Simulation summary

[rev-vdW-DF2] hafnium germanate in P-42_1m, tetragonal, gallium substitutional on germanium, 1 in 4 (remark: doubtful: it includes the strain energy of another functional's geometry): substitution energy = 0.70 eV
[r²SCAN+rVV10] h-Al2Ti, manganese substitutional on aluminum (site 1 of 3), 1 in 24 (remark: doubtful: it includes the strain energy of another functional's geometry): substitution energy = 0.37 eV
[SG4] 4H-carborundum, gold substitutional on silicon (site 2 of 2), 1 in 16: substitution energy = 5.92 eV
[r²SCAN] K3H2GeNO3 in P-1, triclinic, antimony substitutional on germanium, 1 in 4: substitution energy = 2.58 eV
[optB88-vdW] Mg4La2IrRh in Amm2, Ca substituting for Mg (next to 2 Ir, 5 La, 4 Mg and 1 Rh), 1 in 12 (remark: doubtful: it includes the strain energy of another functional's geometry): substitution energy = 0.36 eV
[GGA-PBEsol] Ag2BaBSe4 in I-42m, tetragonal, aluminum substitutional on boron, 1 in 4: substitution energy = -1.57 eV
[WC] Ga3AlAs4 in P3m1, N substituting for As (site 6 of 8), 1 in 24 (remark: doubtful: it includes the strain energy of another functional's geometry): substitution energy = 0.33 eV
[BEEF-vdW] Ta3Nb3W2C4 in P3m1, B substituting for C (next to 3 Nb and 3 W), 1 in 16 (remark: doubtful: it includes the strain energy of another functional's geometry): substitution energy = 0.09 eV